ordered GeSe0.75S0.25 [P-1], cobalt in an interstitial position (Co_i), an ordered alloy | r2SCAN+rVV10 | Bader charge of the Co atom (defect charge +1): 0.40 e | Bader charge of the Co atom (defect charge 0): 0.25 e | Bader charge of the Co atom (defect charge -1): 0.11 e